Task: estimate the CCSD(T)//ωB97X-D3(BJ) result for the gas-phase dissociative ionization e⁻ + InH2(SMe) → InH2 + SMe⁺ (rearranged) + 2 e⁻ (remark: not checked against measurements).
Answer: thermochemical threshold at 0 K 11.01 eV

Q: What does r2SCAN+rVV10 give for the reaction Be (adatom) + Ga (top layer) → Be (top layer) + Ga (adatom) (an adatom's exchange into the top layer) on clean (110)-oriented GaP surface (1.25 nm² cell)?
A: The zero-point correction to the activation barrier is 0.00 eV and the zero-point energy correction to the reaction energy is 0.03 eV.

Q: What does B2GP-PLYP-D3(BJ)//ωB97X-D3(BJ) give for the gas-phase ion-pair formation e⁻ + Sn(iPr)(NMe2)2 → Sn(iPr)(NMe2)⁻ + NMe2⁺ (rearranged) + e⁻ (remark: not checked against measurements)?
A: The thermochemical threshold at 0 K is 6.32 eV.

Task: estimate the rev-vdW-DF2 result for the reaction Si3H8* → SiH3SiH2SiH2* + H* on Si-terminated NiSi2(111) precovered with 15.6 Si per nm² (1.15 nm² cell) (remark: this method missed its lab check on clean surfaces' barriers).
Answer: activation energy (Ea) relative to the adsorbed reactant state 0.75 eV, transition-state energy referenced to the vapour-phase reactant 0.30 eV and ΔETS relative to the clean surface (gas-phase reference for both) 0.09 eV

Task: estimate the HSE06 on r2SCAN geometries result for an O atom (bonded to 3 In and 1 Zn; 3.45 Å from the defect) at an O vacancy (charge 0; the missing O was bonded to 2 In and 2 Ga; nearest metals In at 1.9 Å, Ga at 2.1 Å, Ga at 2.2 Å, In at 2.4 Å and Zn at 2.9 Å) in amorphous In-Ga-Zn-O (In:Ga:Zn = 2:1:2) (remark: such values missed their lab check; a learned potential made the glass; it may ionize in a larger cell).
Answer: ¹⁷O NMR quadrupolar coupling parameter C_Q 4.58 MHz

Q: What does scalar-relativistic r2SCAN give for an isolated system of one neutral technetium atom and one neutral rhenium atom (lowest electronic state found, head-on collision, by centre-of-mass energy) (remark: not checked against measurements; r2SCAN's free Tc atom has a configuration that isn't the lowest in CCSD(T); lacks spin-orbit coupling, which matters here)?
A: The distance of closest approach at 1 eV is 1.675 Å, the distance of closest approach at 3 eV is 1.627 Å, the distance of closest approach at 10 eV is 1.517 Å, the distance of closest approach at 30 eV is 1.364 Å and the distance of closest approach at 100 eV is 1.153 Å.

Q: What does optB88-vdW//rev-vdW-DF2 give for the reaction SiHCl3* → SiHCl2* + Cl* on Si-terminated TaSi2(10-12) precovered with 15.7 F per nm² (1.53 nm² cell) (remark: the same calculation in rev-vdW-DF2 missed its lab check on clean surfaces' barriers; the surface itself rearranges; the layer rearranges into a lower form than its reference; the layer has a lower arrangement that the search missed; counts from the reactant's rearranged layer; the top may be too high, as its layer is in a higher form than the reactant's; the search may have missed a lower arrangement of the layer; may include a further rebuilding of the surface; further bonds break past the saddle)?
A: The activation energy (Ea) relative to the adsorbed reactant state is 2.61 eV.

Task: estimate the HSE result for the vacancy–Be complex (V(B)–Be(B)) in cubic boron arsenide (in its lowest form at each charge) (remark: the spin is unsure; the pair may not be bound; not checked against measurements).
Answer: change in defect formation energy at -1.5% volumetric strain under hydrostatic deformation, charge state -2, Fermi level at the VBM 17 meV, change in defect formation energy at +1.5% volumetric strain under hydrostatic deformation, charge state -2, Fermi level at the VBM -28 meV, ΔEf at -2% biaxial strain in the (001) plane, lowest-energy defect orientation, q = -2, EF = E_VBM -488 meV, ΔEf at +2% biaxial strain in the (001) plane, lowest-energy defect orientation, q = -2, EF = E_VBM -648 meV, ΔE_form (-1% strain, uniaxial stress ∥ [110], q = -2, EF at VBM, most stable orientation) -339 meV and ΔE_form (+1% strain, uniaxial stress ∥ [110], q = -2, EF at VBM, most stable orientation) -188 meV

Task: estimate the r2SCAN+rVV10 result for the band of the antisymmetric C-H stretch of CH3 bonded to O (2 modes per cell) at the reacting site before the step OMe* + H* → MeOH (earlier: MeOH dissociates at a bond to H) on pristine Mo(110) slab (1.1 nm² cell).
Answer: mean bond distance of the stretching bonds 1.093 Å and longitudinal interatomic force constant (Cartesian IFC) of the bond 30.0 eV/Å²

Task: estimate the HSE result for La,Cl-codoped polar orthorhombic Hf0.5Zr0.5O2 (Pca2₁) with La on 6.25% of cation sites and Cl on 3.12% of anion sites (stress-free, one quasi-random Hf15Zr15La2O62Cl2 cell, single domain, axis 1 the long one and 3 along the polarization as counted from fluorite) (remark: not checked against measurements).
Answer: C11 316 GPa, C22 349 GPa, C33 353 GPa, C23 114 GPa, C13 84 GPa and C12 122 GPa

Q: What does DD-r2SCAN give for Te incorporated on the O sublattice in corundum (aluminum oxide) (net spin 0 μB at charge 0 and 1 μB at charge -1) (remark: one charge is never the lowest (negative U); one vibration describes it poorly; from an extrapolated curve; such values missed their lab check)?
A: The Huang–Rhys factor for lattice relaxation after the charge-state change 0 → -1, evaluated in charge state -1 is 100.

Q: What does r2SCAN molecular dynamics give for the recoil ejection of HfF from the surface of initially bare amorphous HfO2 surface with O replaced by 2 F (10.0 per nm²) (kick along the outward normal to the group HfF as a whole with ligands that it shared with its neighbours, which has 3 Hf-O, 2 Hf-F and 1 F-Hf bonds to the surface and whose Hf lies 3.39 Å below the highest atom, 1.19 nm² cell at 0 K, one trajectory after a recoil of 18.36 eV, the departing fragment being the kicked atoms with any ligands that hung on them, less any that have broken away) (remark: may be off, as the trajectory didn't conserve energy well; a learned potential made the glass)?
A: The magnetization inside the outgoing fragment's atomic spheres at 13.82 fs is 0.00 μ_B, the magnetization inside the outgoing fragment's atomic spheres at 25.42 fs is 0.00 μ_B, the magnetization inside the outgoing fragment's atomic spheres at 41.31 fs is 0.00 μ_B, the magnetization inside the outgoing fragment's atomic spheres at 60.59 fs is 0.00 μ_B, the magnetization inside the outgoing fragment's atomic spheres at 80.94 fs is 0.00 μ_B and the magnetization inside the outgoing fragment's atomic spheres at 102.47 fs is 0.00 μ_B.

Q: What does G0W0@ωB97X-D3(BJ)//ωB97X-D3(BJ) give for gaseous WHCl3 (name: trichlorohydridotungsten) (remark: not checked against measurements)?
A: The electron binding energy of occupied level 1, numbered downward from the highest with degenerate levels taken together is 8.5 eV, the electron binding energy of occupied level 2, numbered downward from the highest with degenerate levels taken together is 12.2 eV, the electron binding energy of occupied level 3, numbered downward from the highest with degenerate levels taken together is 12.3 eV, the electron binding energy of occupied level 4, numbered downward from the highest with degenerate levels taken together is 12.5 eV, the electron binding energy of occupied level 5, numbered downward from the highest with degenerate levels taken together is 12.7 eV and the electron binding energy of occupied level 6, numbered downward from the highest with degenerate levels taken together is 12.9 eV.

Task: estimate the r2SCAN-D4//ωB97X-D3(BJ) result for the gas-phase protolysis MnCp2 + HI → MnCpI + CpH (remark: the same calculation in ωB97M-V missed its lab check on transition metals' reaction enthalpies; a ground state's spin is unsure).
Answer: 298 K reaction enthalpy -67.3 kJ/mol

Q: What does r2SCAN-D4/SMD//B3LYP-D4 give for the aqueous reaction H2O2 + H16GeOSi9 (SMILES [OH][Ge]12[SiH2][SiH]3[SiH2][SiH]([SiH2][SiH]([SiH2]3)[SiH2]1)[SiH2]2) → H2O + H16GeO2Si9 (SMILES [OH][Ge]12[O][SiH2][SiH]3[SiH2][SiH]([SiH2][SiH]([SiH2]3)[SiH2]1)[SiH2]2) (undissociated molecules at 1 mol/L in pure water, no explicit solvent) (remark: checked against only a few measurements)?
A: The change in Gibbs energy on reaction at 25 °C is -414.0 kJ/mol.

Task: estimate the LAK on r2SCAN geometries result for Zn2SnO4 (P4122) with 25% of the Sn sites occupied by Ta (3.1×10²¹ cm⁻³) (periodic array of neutral dopants, at the undoped r2SCAN lattice, no spin-orbit coupling) (remark: not checked against measurements).
Answer: mean energy of the lowest Ta d manifold in the conduction band above the VB edge 4.34 eV, bottom of the lowest-lying tantalum d band within the conduction band, with respect to the VBM 4.10 eV, top of the lowest tantalum d level in the conduction band relative to the valence band maximum 4.49 eV, filling of the lowest tantalum d level in the conduction band 11 % and localization on Ta of the lowest Ta d level in the CB 62 %

Q: What does harmonic transition-state theory on rev-vdW-DF2 give for the reaction HCO* → CH* + O* on Si-terminated HfSi(210) (axes b < c < a) (remark: this method missed its lab check on barriers)?
A: The log10 kf(200 °C) in s⁻¹ is 6.1, the log10 kf(300 °C) in s⁻¹ is 7.3, the log10 kf(400 °C) in s⁻¹ is 8.2 and the lg(k_rev/s⁻¹) at 300 °C, site-normalised, unit coverages is -6.8.

Task: estimate the RPBE on r2SCAN geometries result for vacancy-mediated migration of Co in OsAl (space group Pm-3m) (on Os's site, paired with a vacancy of Os) (remark: not checked against measurements; an upper bound; activation energies built on it missed their lab check).
Answer: 3D migration barrier 2.73 eV and energy of the highest solute–vacancy exchange transition state above the lowest-energy solute–vacancy pair 2.64 eV

Q: What does HSE give for interstitial O in β-Ga2O3 (space group C2/m) (net spin 0 μB at charge 0 and 1 μB at charge -1, in a metastable form at charge 0) (remark: one charge is never the lowest (negative U); such energies were too low in their lab check)?
A: The vertical photoionization energy for electron emission from charge state -1 is 3.47 eV.

Q: What does LAK on r2SCAN geometries give for a Zn atom (bonded to 4 O; 2.48 Å from the defect) at interstitial H (charge -1; as H on metal; nearest metals Zn at 1.6 Å, Zn at 1.7 Å, Ga at 2.5 Å, Zn at 2.5 Å and Ga at 3.0 Å) in amorphous In-Ga-Zn-O (In:Ga:Zn = 2:1:3) (remark: such values missed their lab check; a learned potential made the glass; usually not the lowest form at this charge)?
A: The nuclear quadrupole coupling constant C_Q of ⁶⁷Zn is 27.5 MHz.

Task: estimate the r2SCAN on HSE06 geometries result for the Nb–F complex (Nb(Zr)–F(O)) in monoclinic zirconium dioxide (space group P2_1/c) (charge +1, spin 1/2, on the O site with 3 Zr at a mean 2.09 Å, about C1 symmetry, nucleus: Zr with 7 O at 2.05 to 2.31 Å, 3.5 Å from the atom with the most spin) (remark: hardly checked against measurements for such a metal; the isotropic part lacks core polarization; in a test radical the isotropic part was over 25% off the all-electron value).
Answer: ⁹¹Zr anisotropic hyperfine coupling constant b (A∥ = a + 2b) -0.37 MHz

Task: estimate the harmonic transition-state theory on rev-vdW-DF2 result for the decomposition of the OH adsorbate to H and O adatoms on mixed Co/Si-terminated CoSi2(110) (remark: this method missed its lab check on barriers).
Answer: log10 kf(200 °C) in s⁻¹ 5.5, log10 kf(300 °C) in s⁻¹ 6.8, log10 kf(400 °C) in s⁻¹ 7.7 and lg(k_rev/s⁻¹) at 300 °C, site-normalised, unit coverages 1.7

Task: estimate the r2SCAN+rVV10 result for the etch step (*Si)2SnF2 → the surface without it + SnF2(g) (SnF2 leaving; once the site has reacted with 1 F2; Sn in place of the reacting Si atom) on F/Si(100)-(2×1) with F-Si-Si-F dimers (1.18 nm² cell) (remark: the saddle covers only a later part of the step; the saddle may be that of another motion).
Answer: change in outward dipole moment per cell from the initial surface to the transition state 0.70 e Å and Hirshfeld (stockholder) charge of the reacting tin atom in the activated complex 0.62 e

Q: What does CCSD(T)//ωB97X-D3(BJ) give for the gas-phase dissociation HfF4(AsH3) → HfF3(AsH3) + F (remark: not checked against measurements)?
A: The D_0 is 7.04 eV.

Task: estimate the r²SCAN result for an As vacancy near the interface of pseudomorphic In0.5Al0.5As on In0.5Ga0.5As(001) (2.2 Å into the In0.5Al0.5As from interface 1, at a site bonded to 2 Al + 2 In) (remark: one site in one model; one charge is only metastable; includes a wider rearrangement of the stack; the same calculation in HSE06 missed its lab check).
Answer: defect transition level (-1/-2) above EV of In0.5Ga0.5As 1.01 eV

Task: estimate the transition-state theory on HSE06-D3(BJ)//r2SCAN+rVV10 with a CCSD(T) cluster correction result for the reaction O-H* + O-SiHMe(OEt)* → (O)2SiHMe* + EtOH (later ligand exchange; following O-H* + SiHMe(OEt)2 → O-SiHMe(OEt)* + EtOH; the grafted Si is bonded to one O of the surface) on OH-functionalized amorphous SiO2 (4.1 groups/nm²) (1.45 nm² cell) (remark: r2SCAN+rVV10 missed its lab check on barriers; one patch of a glass that a learned potential made; the reference surface relaxed to a lower form).
Answer: log₁₀(k/s⁻¹) for barrier crossing at 100 °C -8.1, log₁₀(k/s⁻¹) for barrier crossing at 200 °C -3.9, log₁₀(k/s⁻¹) for barrier crossing at 300 °C -1.2 and log₁₀(k/s⁻¹) for barrier crossing at 400 °C 0.7

Q: What does B3LYP-D4/C-PCM with no outer waters give for the aqueous [Ca(C2O4)(OH)(H2O)6]⁻ ion (distorted dodecahedral, singlet, ligand bound by 1 carboxyl O; ligand, in any protonation state: oxalate)?
A: The Ca–O_carboxyl bond distance is 2.383 Å, the bond length R(Ca–OH) is 2.407 Å, the min. Ca–water bond length is 2.444 Å and the d_max(Ca–OH2) is 2.631 Å.

Task: estimate the rev-vdW-DF2//r2SCAN+rVV10 result for the reaction H* + H* → H2(g) (recombinative desorption) at neighbouring atoms of two dimers in one row (Ge-H and Si-H) on (2×1) phase of H-covered Ge(001) (2.56 nm² cell) (remark: r2SCAN+rVV10 missed its lab check on barriers).
Answer: activation energy barrier (Ea) 1.64 eV, energy barrier of the reverse surface reaction, from adsorbed products -0.07 eV and overall energy barrier including desorption (largest rise from any state to a later one) 1.78 eV

Q: What does RPBE on rescaled rev-vdW-DF2 geometries give for outward diffusion of F at the N-terminated ε-TaN(10-11) surface (1.2 F atoms/nm², from its most stable site 2.15 to 4.3 Å deep to that up to 2.15 Å deep) (remark: not checked against measurements; the saddle leads to a state with a displaced host atom)?
A: The overall barrier height excluding zero-point energy is 2.16 eV.

Task: estimate the RPBE//rev-vdW-DF2 result for the reaction Al(N(CH3)2)(Cp)* → Al(N(CH3)2)* + (Cp)* on Al-terminated D023-ZrAl3(110) (remark: this method puts whole depositions too far uphill).
Answer: surface reaction energy ΔE, each adsorbate in its own cell 0.29 eV

Q: What does rev-vdW-DF2 give for Al(CH3)2 on the Al-terminated (10-11) surface of Ni2Al3 (remark: this method missed its lab check)?
A: The formation energy E_f with respect to solid aluminum and gaseous CH4 and H2 is 0.44 eV.

Task: estimate the r²SCAN result for aluminum nitride (space group F-43m) (in tension along [100], other stresses relaxed).
Answer: d(Al–N) of the most stretched bond at tensile strain ε = 0% 1.891 Å, d(Al–N) of the most stretched bond at tensile strain ε = 1% 1.893 Å, d(Al–N) of the most stretched bond at tensile strain ε = 2.5% 1.897 Å, d(Al–N) of the most stretched bond at tensile strain ε = 5% 1.904 Å, d(Al–N) of the most stretched bond at tensile strain ε = 7.5% 1.912 Å and d(Al–N) of the most stretched bond at tensile strain ε = 10% 1.923 Å